According to r²SCAN+rVV10, CH3 adsorbed on amorphous SiO2 with 4.1 OH per nm² (coverage 0.69 per nm², intact) (remark: one small patch, and a learned potential made the glass; the surface is metastable, as it has a lower form) has a minimum nonbonded C(ads)···Si(surf) distance of 3.68 Å and a largest C-H bond length change upon adsorption of 0.002 Å.
At the RPBE//rev-vdW-DF2 level, the reaction MoOCl4* → MoOCl3* + Cl* on Mo(110) precovered with 10.7 Si per nm² (1.12 nm² cell) (remark: the clean surface's value is doubtful) shows a transition-state energy relative to that on the clean surface, both referenced to the gas phase of 2.85 eV.
According to RPBE//r²SCAN+rVV10, the reaction AcOH → C2H3O2* + H* (by C-H scission; AcOH = acetic acid) on bare TiSi₂(001) in the C54 phase (simulation cell cross-section 1.57 nm²) (remark: r2SCAN+rVV10 missed its lab check on barriers; the slab has a lower form) has an apparent barrier (transition state vs. separated reactants) of 0.50 eV.
According to r²SCAN on HSE06 geometries, Pt on Si's site next to interstitial O in diamond cubic Si [Fd-3m] (charge +1, spin 1/2, about Cs symmetry, nucleus: Pt with 4 Si at 2.33 to 2.37 Å, part of the defect and with the most spin) (remark: transition-metal guests' couplings missed their lab check; probably depends on the cell's size; much of the isotropic part may be the PAW potential's error; the orbital term is left out, and may be large; in a test radical the isotropic part was over 25% off the all-electron value) has a ¹⁹⁵Pt isotropic hyperfine constant of -357 MHz.
According to r²SCAN, Rh on Ti's site in amorphous Ti42C17N41 (mean over sites) (remark: a learned potential made the glass) has a Bader effective charge of Rh, positive for electron loss of 0.44 e, a volume of the Bader basin of Rh of 14.8 Å3, a Rh magmom of 0.0 μ_B and a shortest interatomic distance from Rh of 2.03 Å.
According to r²SCAN on r²SCAN+rVV10 geometries, a surface O atom (bonded to Hf, and to Hf of the adsorbate; accepting an H bond from O; level with the adsorbate-free surface's top heavy atom) beside the adsorbed product of the step O-H* + HfCp2Me2 → O-Hf(C5H5)2Me* + CH4 on hydroxylated m-HfO₂(1̄11) with terminal and bridging OH coverages of 2.3 and 2.3 nm⁻² (at a coverage of 0.76/nm²) (remark: the product may have lower forms) has an O Bader charge (ground state) of -1.26 e and a QTAIM charge of O in the presence of the core hole, including the hole's charge of -0.77 e.
According to rev-vdW-DF2//r²SCAN+rVV10, (ethylcyclopentadienyl)(pyrrolyl)ruthenium adsorbed on a full inhibitor layer of acetic acid (bound by AcOH → C2H3O2* + ½ H2; 7.6 per nm²), less one molecule per cell, on bare Ru(0001) (1.57 nm² cell) (remark: not checked against measurements) has an energy of molecular adsorption, with negative values meaning bound of -0.52 eV.
According to r²SCAN, an O atom (bonded to 1 In and 2 Ga; 2.79 Å from the defect) at an O vacancy holding one H (charge -1; as H on metal; the missing O was bonded to 2 Ga and 1 Zn; nearest metals Ga at 1.8 Å, Zn at 2.0 Å, Ga at 2.8 Å, Zn at 3.1 Å and Zn at 3.6 Å) in InGaZnO₄ in a low-density amorphous state at 5.24 g/cm³ (remark: such values missed their lab check; a learned potential made the glass; it may ionize in a larger cell; metals trap two of the electrons, and in HSE06 such forms are almost never as stable as charge +1) has a NQCC C_Q for ¹⁷O of 5.10 MHz and an asymmetry parameter of the nuclear quadrupole interaction of 0.36.
According to PBEsol (partly with r²SCAN force constants) + T-matrix and Boltzmann transport, N incorporated on the C sublattice (N_C) in 3C-silicon carbide [F4̄3m] (charge +1, defect conc. 1E20 cm-3, w/o free-carrier scattering) (remark: the same calculation in r2SCAN missed its lab check on dopants that give free carriers; the defect's scattering is probably a little low; the change in the bonds probably reaches beyond the atoms calculated) has an average phonon-defect scattering rate at 2 THz of 0.0017 ns⁻¹, an average phonon-defect scattering rate at 3 THz of 0.0095 ns⁻¹, an average phonon-defect scattering rate at 4 THz of 0.036 ns⁻¹, an average phonon-defect scattering rate at 6 THz of 0.31 ns⁻¹, an average phonon-defect scattering rate at 8 THz of 1.8 ns⁻¹ and an average phonon-defect scattering rate at 12 THz of 7.4 ns⁻¹.
According to PBE0-D3(BJ)//ωB97X-D3(BJ), the gas-phase dissociative ionization e⁻ + ZrCp2Cl2 → ZrCp2Cl⁺ + Cl + 2 e⁻ (remark: not checked against measurements) has a 0 K thermochemical threshold energy of 10.40 eV.
At the rev-vdW-DF2 level, *CH₃C(N)CHO → *CH₃C(CH)N + *O over Cu(111) (remark: this method missed its lab check) shows an intrinsic activation energy of the surface step, from the adsorbed reactant of 2.05 eV.
At the r²SCAN on r²SCAN+rVV10 geometries level, reacted O3 (split into O (on Si) and O2 (on Ge and Si)) on hydrogen-passivated Si₀.₅Ge₀.₅(100)-2×1 surface (one H on each dimer atom) (at a coverage of 0.82/nm²) (remark: one random arrangement of the alloy; other products may be lower) shows an adsorbate-induced vacuum level shift relative to the adsorbate-free surface of 0.23 eV.
According to r²SCAN ΔSCF, Sn incorporated on the In sublattice (Sn_In) in c-indium(III) oxide (charge +1, on the In site with 6 O at 2.18 Å, atom: O with 1 Sn at 2.09 Å and 3 In at 2.17 to 2.27 Å, 2.1 Å from the defect) (remark: such values missed their lab check) has an EB(O 1s) − EB(O 1s, perfect crystal) of 0.69 eV, an initial-state contribution to the O 1s core-level shift relative to the perfect crystal of 0.66 eV and a screening contribution to the O 1s binding-energy shift with respect to the pristine crystal of 0.03 eV.
According to RPBE//rev-vdW-DF2, AlH3(N(CH3)3) adsorbed on Al-terminated θ-CuAl2(001) precovered with 1.1 dmap per nm² (1.83 nm² cell, dmap: 1-dimethylamino-2-propoxide) (remark: the same calculation in rev-vdW-DF2 missed its lab check on clean surfaces; the surface itself rearranges) has an adsorbate binding energy (negative = attractive) of -0.81 eV.
At the B3LYP-D4/C-PCM level, the first transition state in the aqueous cleavage of the Si-O bond of Si(OSiH3)2(CH3)-OSiH3 (a cluster model of a low-k organosilicate) by water (helped by H3PO4) (3 further explicit waters, etchant at 1 mol/L, associative path; at this point: Si-O forms and 2 H transfers) shows a r(Si–O_leaving) of 1.874 Å, an imaginary-mode frequency νi (magnitude) of 541 cm^-1, an incipient Si–O bond length of 1.905 Å and an angle between the forming bond and the leaving-group bond of 176 deg.
At the HSE level, Mn incorporated on the B sublattice (Mn_B) in c-boron nitride (global-minimum configuration found for each charge state) (remark: not checked against measurements) shows a relaxation volume at charge -1, Fermi level at the top of the valence band of 11.7 Å3, a relaxation volume ΔV_rel of the -1 charge state, Fermi energy at the conduction band edge of 11.2 Å3, a sensitivity of the defect formation energy to biaxial tensile strain in the (001) plane, charge state -1, electron chemical potential at the VBM of -460 meV/% and a dE^f/dε under [110] uniaxial tension, charge state -1, EF = EV of -232 meV/%.
According to HSE06 ΔSCF on r²SCAN geometries, a Ga atom (neighbours O at 1.80, 1.81 and 1.81 Å; H at 1.72 Å; nearest metal Zn at 2.97 Å; 1.72 Å from the defect) at an O vacancy holding one H (charge -1; as H on metal; the missing O was bonded to 2 In, 1 Ga and 1 Zn; nearest metals Ga at 1.8 Å, In at 1.9 Å, Zn at 2.6 Å, In at 3.0 Å and Ga at 3.6 Å) in amorphous In-Ga-Zn oxide (In:Ga:Zn = 1:3:2) (remark: not checked against measurements; a learned potential made the glass; it may ionize in a larger cell; metals trap two of the electrons, and in HSE06 such forms are almost never as stable as charge +1; without the cell's charged background, about 0.2 eV higher per unit of positive charge) has a Ga 2p core-level binding energy shift relative to the Ga average in the defect-free film of 0.13 eV.
According to GGA-PBEsol, rutile TiO₂ ((001) epilayer with +3% biaxial strain, sp. gr. I4̄) (remark: not checked against measurements) has a computed Eg of 2.0 eV.
According to harmonic transition-state theory on r²SCAN+rVV10//rev-vdW-DF2, the reaction cyclo[CH(O)CHCHCHCH]* → (Cp)* + O* on Rh(111) precovered with 9.9 O per nm² (1.01 nm² cell) (remark: the same calculation in rev-vdW-DF2 missed its lab check on clean surfaces' barriers; the layer rearranges into a higher form than its reference, and a lower one may exist; the search may have missed a lower arrangement of the layer; the slab's lower magnetic state isn't used) has a log10(kf/s⁻¹) at 200 °C of 0.3, a log10(kf/s⁻¹) at 300 °C of 2.7, a log10(kf/s⁻¹) at 400 °C of 4.4 and a log10(k_rev/s⁻¹) at 300 °C, per site at unit coverages of -1.5.
At the HSE06 on r²SCAN+rVV10 geometries level, a Pca2_1 ZrO₂ (001) slab in vacuum (6 cation layers) (polar c axis, +1.5% in-plane biaxial strain, unpassivated, face labels refer to the polarization before relaxation) (remark: not checked against measurements; the film left that phase as it relaxed, and what it became depends on the search; the k-mesh can miss a band edge) shows an ionization potential (IP) on the positive-polarization side of 8.31 eV, an ionisation energy at the polarisation's negative face of 8.31 eV, an electron affinity E_vac − EC on the side with positive bound polarization charge of 3.25 eV, an EA (negative polar face) of 3.25 eV and a computed Eg (counting any surface states) of 5.1 eV.
At the rev-vdW-DF2 level, Ti(NH₂)I₃ adsorbed on the N/Ti termination of TiN(100) shows a total net Bader charge summed over the adsorbate atoms of -0.67 e, a work function change upon adsorption at one adsorbate per 1.07 nm² of 1.01 eV and a highest-frequency harmonic mode of the adsorbate of 3437 cm^-1.
At the r²SCAN+rVV10 level, near-interface Si dangling bond (back bonds: 2 Si, 1 O) in HfSiO₄ on Si(001) (0.7 Å into the Si from interface 1, the upper (001) face of Si against HfSiO4, total charge 0, reaction: Si• + H2 → Si-H + H) (remark: one path at one site in one model; the released atom ends up bonded, not free; the same calculation in HSE06 missed its lab check) shows a formation energy of the initial state from the neutral dangling bond and gas-phase H₂ of 0.03 eV, a transition-state energy, ETS, with the bare neutral dangling bond and H₂ in the gas phase as the energy zero of 0.67 eV and a reaction energy for infinitely separated reactants and products of 1.08 eV.
At the optB88-vdW//rev-vdW-DF2 level, the reaction Al(CH3CH(CH2)CH3)(CH2CHCH2)* → Al(CH3CH(CH2)CH3)* + CH2CHCH2* on Al/Rh-terminated RhAl(110) (remark: this method puts whole depositions too far uphill) shows a ΔE of reaction with adsorbates at infinite separation of -0.31 eV.
According to LDA on r²SCAN+rVV10 geometries, a Pca2_1 Hf₀.₅Zr₀.₅O₂ (101) slab in vacuum (8 cation layers) (clean slab, biaxial strain of +3%, polar axis along c, alternating Hf/Zr layers) (remark: not checked against measurements; includes the effect of the field from its faces' net charge; it may have no barrier to the lower form; only metastable) has a surface excess energy per unit area, averaged over both sides and referenced to the equally strained crystal of 1.789 J/m² and a formation energy from unstrained monoclinic (P21/c) bulk of 685.3 meV per cation.
At the r²SCAN level, an O atom (bonded to 3 In and 1 Zn; 2.18 Å from the defect) at interstitial H (charge -1; as a hydroxyl; nearest metals Zn at 2.6 Å, In at 2.7 Å, In at 2.8 Å, Zn at 2.9 Å and In at 3.1 Å) in indium zinc oxide (amorphous, 2 In per 1 Zn) (remark: such values missed their lab check; a learned potential made the glass; it may ionize in a larger cell; metals trap two of the electrons, and in HSE06 such forms are almost never as stable as charge +1) shows a NQCC C_Q for ¹⁷O of 3.91 MHz and an asymmetry parameter of the nuclear quadrupole interaction of 0.61.
According to ωB97M-V//PBE0-D3(BJ), the gas-phase reaction HfCp2Me2 + H2O → HfCp2Me(OH) + CH4 (remark: not checked against measurements; the barrier from the reactants' complex may be much higher) has a single-step enthalpy barrier at 298 K from separated reactants of 38.5 kJ mol⁻¹, a single-step activation free energy from separated reactants at 298 K and 1 bar of 89 kJ mol⁻¹, a single-step activation free energy from separated reactants at 500 K and 1 bar of 123 kJ mol⁻¹ and a single-step activation free energy from separated reactants at 700 K and 1 bar of 157 kJ mol⁻¹.
At the PBE0-D3(BJ)//ωB97X-D3(BJ) level, the reactant complex of the gas-phase ligand exchange SiHCl3 + Al(N(CH3)2)3 → SiHCl2N(CH3)2 + Al(N(CH3)2)2Cl (singlet) (remark: not checked against measurements) shows a relative enthalpy ΔH at 298 K (isolated reactants taken as zero) of -42.1 kJ mol⁻¹.